DFT results

[DFT-r2SCAN] F8PbRuTl2 (P2/m): net magnetic moment = 0.00 μB per atom
[DFT-r2SCAN] NiY2 (Pnma): resistivity times mean free path along worst axis = 31.7 ×10⁻¹⁶ Ω m²
[DFT-r2SCAN] HfPd6Zr5 (C2/m): states at the Fermi level = 0.69 per eV per atom
[r2SCAN+U] SrU(BO3)2 (R-3): electron mass (in the ab plane) = 7.1 m_e, electron mass (along c) = 38 m_e
[DFT-r2SCAN] Eu2YbTaO6 (C2/m): plasma frequency = 0.35 eV, rms Fermi velocity = 0.23 ×10⁵ m/s, resistivity times mean free path = 101 ×10⁻¹⁶ Ω m², lowest plasma frequency = 0.27 eV, highest plasma frequency = 0.44 eV, resistivity times mean free path along best axis = 72.2 ×10⁻¹⁶ Ω m²
[r2SCAN+rVV10] BaNi (R-3m): shear modulus = 5.9 GPa, Young's modulus = 16.3 GPa, Poisson ratio = 0.37, density = 5.10 g/cm³, hydrostatic bulk modulus = 20.3 GPa, universal anisotropy index = 35
[DFT-r2SCAN] Ag2LaMg4 (Cmmm): bulk modulus = 50 GPa
[DFT-r2SCAN] Ba2O6TaZn (Fm-3m): volume = 13.6 Å³ per atom